Ga₄NPAs₂ (P4̄m2)
functional: DFT-PBEsol
ΔEf: -0.21 eV per atom

Ti₃C₂N (I4/mmm)
functional: DFT (r2SCAN)
crystallographic density Dx: 5.079 g/cm3
mean nearest-neighbor separation: 2.138 angstrom
cell parameter a: 3.036 angstrom
lattice parameter c: 12.88 angstrom
average distance from the Ti site to its 6 nearest neighbors: 2.147 angstrom

Cs₂CaCl₂I₂ (I4/mmm), uniaxial ε_[100] = +3%, ε⊥ = 0
functional: DFT-PBEsol
remark: without LO-TO splitting
maximum zone-center phonon frequency (no LO-TO splitting): 243 cm-1

alpha-VIr, -0.5% uniaxial deformation along [100]
functional: HSEsol
lowest q = 0 optical phonon frequency ν_opt (minus sign if imaginary): 133.6 cm-1

ordered Hg₀.₅Zn₀.₅S (P3m1)
functional: Stillinger-Weber (force field)
V/N: 22.3 Å3/atom

Cs₂LiAlCl₆ (Fm3̄m), at p = 1 GPa
functional: hybrid DFT (HSE06)
calculated electronic band gap: 5.37 eV

In₃GaAlP₅ (Cm)
functional: DD-RSH-CAM
calculated electronic band gap: 1.98 eV

Cu₂HfBr₆ (R3̄)
functional: PBEsol+U+D3(BJ)
average high-frequency dielectric constant: 4.571
long-wavelength index of refraction (isotropic average): 2.138

ScNiMg (P6̄2m)
functional: DFT (r2SCAN)
ΔEf: -0.24 eV per atom

Zr₂PtNiGe₂ (P4̄m2)
functional: DFT-PBEsol
ΔEf: -0.92 eV per atom

TiTa₂W (P4/mmm)
functional: HISS+SOC
DOS within ~0.2 eV of EF: 0.942 states/eV per atom
average Fermi velocity: 4.451 10⁵ m/s

ordered Sn₀.₂₅Ge₀.₁₂₅Si₀.₆₂₅ (Cmm2)
functional: DFT (r2SCAN)
hole effective mass (harmonic mean over directions): 0.159 mₑ

Mg₂Cu₃Sb (R3̄m)
functional: DFT-PBEsol
lowest q = 0 optical phonon frequency ν_opt (minus sign if imaginary): 55.06 cm-1

Sc6Al2CO (Fm-3m)
functional: DFT-PBEsol
electrical resistivity at 300 K: 22.2 micro-ohm cm

Rb₂Ag₂SeTe (P6̄m2), (101̄0)-plane biaxial strain: -3%
functional: r2SCAN+SOC
energy difference ΔE with respect to the unstrained lattice: 9.445 meV/atom
average in-plane normal stress (+ tensile, − compressive): -1.641 GPa

SrPbNb₂O₈ (C2/m)
functional: mBEEF
ΔEf: -2.55 eV per atom